{"formula": "O₂ on a free-standing MoSe₂ monolayer", "case": "coverage 0.66 per nm², reacted: split into O (on Mo) and SeO (with Se from the surface, unbound), 1 O-O bond opened", "xc": "HSE06-D3//r²SCAN+rVV10", "remark": "not checked against measurements; other products may be lower", "energy change on reactive adsorption of the gas-phase molecule (negative if exothermic) [eV]": -0.49}
{"formula": "SiMe2Cl2 adsorbed on bare monoclinic ZrO2(-111)", "case": "coverage 0.75 per nm², reacted: split into SiC2H6Cl (on O and Zr) and Cl (on Zr), 1 Si-Cl bond opened", "xc": "r²SCAN+rVV10", "remark": "not checked against measurements; other products may be lower", "energy change on reactive adsorption of the gas-phase molecule (negative if exothermic) [eV]": -2.79}
{"formula": "Ta[N(CH3)2]5 on the clean Ta(110) surface", "case": "coverage 0.81 per nm², reacted: split into TaC8H24N4 (on Ta), C2H4N (on Ta) and 2 × H (on Ta), 1 Ta-N and 2 C-H bonds opened", "xc": "r²SCAN+rVV10", "remark": "this method missed its lab check; other products may be lower", "energy change on reactive adsorption of the gas-phase molecule (negative if exothermic) [eV]": -6.43}
{"formula": "CF2 adsorbed on hydroxylated α-Al2O3(0001), with 5.1 terminal OH and 5.1 bridging OH per nm²", "case": "coverage 0.73 per nm², reacted: CHF2 (with H from the surface, on O)", "xc": "RPBE-D3//r²SCAN+rVV10", "remark": "not checked against measurements; other products may be lower", "energy change on reactive adsorption of the gas-phase molecule (negative if exothermic) [eV]": -2.82}
{"formula": "CF₂ on GaAs(100)-(2×2) capped by As-S mixed dimers", "case": "coverage 0.78 per nm², reacted: its C on 1 As and 1 S, inserted into a surface bond, and in the surface 1 As-S bond opened", "xc": "HSE06-D3//r²SCAN+rVV10", "remark": "not checked against measurements; other products may be lower", "energy change on reactive adsorption of the gas-phase molecule (negative if exothermic) [eV]": -2.02}
{"formula": "dicobalt hexacarbonyl tert-butylacetylene adsorbed on bare GaN(10-10)", "case": "coverage 0.55 per nm², reacted: 1 of its Co on 1 Ga, 2 of its C on 1 N, 3 of its O on 1 Ga, rearranged, and in the adsorbate 1 C-C and 1 Co-C bonds formed", "xc": "RPBE-D3//r²SCAN+rVV10", "remark": "not checked against measurements; other products may be lower", "energy change on reactive adsorption of the gas-phase molecule (negative if exothermic) [eV]": -3.47}
{"formula": "AsH3 adsorbed on bare TiN(111), ending in Ti", "case": "coverage 1.08 per nm², reacted: split into As (on Ti) and 3 × H (on Ti), 3 As-H bonds opened", "xc": "vdW-DF2", "remark": "the same calculation in r2SCAN+rVV10 missed its lab check; other products may be lower", "energy change on reactive adsorption of the gas-phase molecule (negative if exothermic) [eV]": -6.71}
{"formula": "H₂O₂ on O-precovered W(110) (half monolayer, threefold hollows, 2×1 periodicity)", "case": "coverage 0.88 per nm², reacted: split into 2 × OH (on W), 1 O-O bond opened", "xc": "vdW-DF2", "remark": "not checked against measurements; other products may be lower", "energy change on reactive adsorption of the gas-phase molecule (negative if exothermic) [eV]": -5.25}
{"formula": "atomic N adsorbed on Ge(110), with one H on each top Ge atom", "case": "coverage 0.74 per nm², reacted: NH2 (with H2 from the surface, on Ge)", "xc": "RPBE-D3//r²SCAN+rVV10", "remark": "not checked against measurements; other products may be lower", "energy change on reactive adsorption of the gas-phase molecule (negative if exothermic) [eV]": -5.00}
{"formula": "SiH₂Cl₂ on the 0.25 ML fcc-O (2×2) precovered Pt(111) surface", "case": "coverage 0.94 per nm², reacted: split into SiCl2 (on O and Pt), H (on Pt) and OH (with O from the surface, unbound), 2 Si-H bonds opened", "xc": "vdW-DF2", "remark": "not checked against measurements; other products may be lower", "energy change on reactive adsorption of the gas-phase molecule (negative if exothermic) [eV]": -2.71}
{"formula": "iPrOH adsorbed on bare β-Si3N4(0001)", "case": "coverage 0.67 per nm², reacted: split into C3H7O (on Si) and H (on N), 1 O-H bond opened", "xc": "rev-vdW-DF2//r²SCAN+rVV10", "remark": "not checked against measurements; the surface is metastable, as it has a lower form; other products may be lower", "energy change on reactive adsorption of the gas-phase molecule (negative if exothermic) [eV]": -3.72}
{"formula": "SiHCl₃ on the hydroxylated (0001) surface of hexagonal La₂O₃ carrying 10.0 OH groups per nm²", "case": "coverage 0.83 per nm², reacted: split into SiHCl2 (on O) and Cl (on La), 1 Si-Cl bond opened", "xc": "rev-vdW-DF2//r²SCAN+rVV10", "remark": "not checked against measurements; one of several forms of this termination; the surface is metastable, as it has a lower form; other products may be lower", "energy change on reactive adsorption of the gas-phase molecule (negative if exothermic) [eV]": -2.49}
{"formula": "SiMe3Cl adsorbed on bare 4H-SiC(11-20)", "case": "coverage 0.93 per nm², reacted: split into SiC2H6Cl (on C and Si) and CH3 (on Si), 1 Si-C bond opened", "xc": "ωB97M-V//r²SCAN+rVV10", "remark": "the same calculation in r2SCAN+rVV10 missed its lab check; other products may be lower", "energy change on reactive adsorption of the gas-phase molecule (negative if exothermic) [eV]": -3.37}
{"formula": "Ta(NMe2)5 adsorbed on fluorinated rutile TiO2(110), with 5.2 terminal F and 5.2 bridging F per nm²", "case": "coverage 0.87 per nm², reacted: TaC10H30N5F (with F from the surface, unbound), 1 N-N bond formed", "xc": "HSE06-D3//r²SCAN+rVV10", "remark": "not checked against measurements; electrons probably enter the slab's conduction band, so it's sensitive to the cell and method; depends on the slab's thickness; the surface is metastable, as it has a lower form; other products may be lower", "energy change on reactive adsorption of the gas-phase molecule (negative if exothermic) [eV]": -1.55}
{"formula": "InMe3 adsorbed on bare GaP(110)", "case": "coverage 0.80 per nm², reacted: split into InC2H6 (on P) and CH3 (on Ga), 1 In-C bond opened", "xc": "ωB97M-V//r²SCAN+rVV10", "remark": "the same calculation in r2SCAN+rVV10 missed its lab check; other products may be lower", "energy change on reactive adsorption of the gas-phase molecule (negative if exothermic) [eV]": -1.90}
{"formula": "SOCl₂ on the 0.25 ML fcc-O (2×2) precovered Ir(111) surface", "case": "coverage 0.98 per nm², reacted: split into SOCl (on Ir and O) and Cl (on Ir), 1 S-Cl bond opened", "xc": "r²SCAN+rVV10", "remark": "not checked against measurements; other products may be lower", "energy change on reactive adsorption of the gas-phase molecule (negative if exothermic) [eV]": -3.13}
{"formula": "HBr on clean Ru(101̄0)", "case": "coverage 1.09 per nm², reacted: split into Br (on Ru) and H (on Ru), 1 Br-H bond opened", "xc": "rev-vdW-DF2", "remark": "the same calculation in r2SCAN+rVV10 missed its lab check; other products may be lower", "energy change on reactive adsorption of the gas-phase molecule (negative if exothermic) [eV]": -2.63}
{"formula": "Si(OEt)4 adsorbed on bare monoclinic HfO2(001)", "case": "coverage 0.95 per nm², reacted: split into SiC6H15O3 (on Hf and O) and C2H5O (on Hf), 1 Si-O bond opened", "xc": "ωB97M-V//r²SCAN+rVV10", "remark": "not checked against measurements; the surface is metastable, as it has a lower form; other products may be lower", "energy change on reactive adsorption of the gas-phase molecule (negative if exothermic) [eV]": -4.58}
{"formula": "trimethylsilane adsorbed on the bare Ni(111) surface", "case": "coverage 1.20 per nm², reacted: split into SiC3H9 (on Ni) and H (on Ni), 1 Si-H bond opened", "xc": "vdW-DF2", "remark": "the same calculation in r2SCAN+rVV10 missed its lab check; other products may be lower", "energy change on reactive adsorption of the gas-phase molecule (negative if exothermic) [eV]": -0.69}
{"formula": "ZrCl₄ adsorbate on Si(111) with a complete Si–OH termination layer", "case": "coverage 0.87 per nm², reacted: split into ZrCl3 (on O) and Cl (unbound), 1 Zr-Cl bond opened", "xc": "ωB97M-V//r²SCAN+rVV10", "remark": "not checked against measurements; an idealized termination; other products may be lower", "energy change on reactive adsorption of the gas-phase molecule (negative if exothermic) [eV]": -1.55}
{"formula": "InMe3 adsorbed on bare rutile GeO2(110)", "case": "coverage 0.93 per nm², reacted: split into InC2H6 (on O) and CH3 (on Ge), 1 In-C bond opened", "xc": "ωB97M-V//r²SCAN+rVV10", "remark": "not checked against measurements; depends on the slab's thickness", "energy change on reactive adsorption of the gas-phase molecule (negative if exothermic) [eV]": -3.18}
{"formula": "Si₂Cl₆ on the unpassivated (101̄0) face of wurtzite ZnO", "case": "coverage 0.75 per nm², reacted: split into Si2Cl5 (on O and Zn) and Cl (on Zn), 1 Si-Cl bond opened", "xc": "RPBE-D3//r²SCAN+rVV10", "remark": "not checked against measurements; other products may be lower", "energy change on reactive adsorption of the gas-phase molecule (negative if exothermic) [eV]": -3.35}
{"formula": "adsorbed AsH₃ on hydroxylated bixbyite-type In₂O₃(111), 3.4 bridging OH/nm²", "case": "coverage 0.56 per nm², reacted: split into AsH2 (on O) and H (on O), 1 As-H bond opened", "xc": "RPBE-D3//r²SCAN+rVV10", "remark": "not checked against measurements; electrons probably enter the slab's conduction band, so it's sensitive to the cell and method; other products may be lower", "energy change on reactive adsorption of the gas-phase molecule (negative if exothermic) [eV]": -0.63}
{"formula": "SiMe3Cl adsorbed on bare IrO2(110)", "case": "coverage 0.83 per nm², reacted: split into SiC2H6Cl (on Ir and O) and CH3 (on Ir), 1 Si-C bond opened", "xc": "rev-vdW-DF2", "remark": "the same calculation in r2SCAN+rVV10 missed its lab check; the thin slab distorts; other products may be lower", "energy change on reactive adsorption of the gas-phase molecule (negative if exothermic) [eV]": -4.04}
{"formula": "OH adsorbed on α-cristobalite SiO2(101) with 4.9 NH2 per nm²", "case": "coverage 0.61 per nm², reacted: its O on 1 Si, H2N came loose from the slab, and in the surface 1 Si-N bond opened", "xc": "RPBE-D3//r²SCAN+rVV10", "remark": "not checked against measurements; the surface is metastable, as it has a lower form; other products may be lower", "energy change on reactive adsorption of the gas-phase molecule (negative if exothermic) [eV]": -1.20}
{"formula": "WCl₅ at bare θ-TaN(0001) with Ta termination", "case": "coverage 1.12 per nm², reacted: split into WCl2 (on Ta) and 3 × Cl (on Ta), 3 W-Cl bonds opened", "xc": "rev-vdW-DF2", "remark": "the same calculation in r2SCAN+rVV10 missed its lab check; the surface is metastable, as it has a lower form; other products may be lower", "energy change on reactive adsorption of the gas-phase molecule (negative if exothermic) [eV]": -9.06}
{"formula": "RuCp2 adsorbed on bare diamond(100), with symmetric dimers (2×1)", "case": "coverage 0.99 per nm², reacted: split into RuC10H8 (on C) and 2 × H (on C), 2 C-H bonds opened", "xc": "rev-vdW-DF2//r²SCAN+rVV10", "remark": "the same calculation in r2SCAN+rVV10 missed its lab check; other products may be lower", "energy change on reactive adsorption of the gas-phase molecule (negative if exothermic) [eV]": -6.44}
{"formula": "Sn(NMe2)4 adsorbed on hydroxylated rutile SnO2(110), with 4.7 terminal OH and 4.7 bridging OH per nm²", "case": "coverage 0.78 per nm², reacted: SnC8H25N4 (with H from the surface, on O)", "xc": "RPBE-D3//r²SCAN+rVV10", "remark": "not checked against measurements; depends on the slab's thickness; other products may be lower", "energy change on reactive adsorption of the gas-phase molecule (negative if exothermic) [eV]": -1.61}
{"formula": "F₂ adsorbed on Si₀.₅Ge₀.₅(100) terminated by OH at every dimer Si and H at every dimer Ge, on alternating sides of the row", "case": "coverage 0.82 per nm², reacted: split into 2 × F (on Si), 1 F-F bond opened", "xc": "rev-vdW-DF2//r²SCAN+rVV10", "remark": "not checked against measurements; one random arrangement of the alloy", "energy change on reactive adsorption of the gas-phase molecule (negative if exothermic) [eV]": -7.65}
{"formula": "HfCp(NMe2)3 adsorbed on hydroxylated β-Ga2O3(010), with 5.8 terminal OH and 5.8 bridging OH per nm²", "case": "coverage 0.73 per nm², reacted: HfC11H25N3 (with H2 from the surface, on O)", "xc": "RPBE-D3//r²SCAN+rVV10", "remark": "not checked against measurements; other products may be lower", "energy change on reactive adsorption of the gas-phase molecule (negative if exothermic) [eV]": -2.47}